Computed values

CaAl4O7 (C2/c), (110) surface, ending in half a plane of O over Al and CaO2, from the bulk band edges by r²SCAN => valence band maximum below the vacuum level 6.71 eV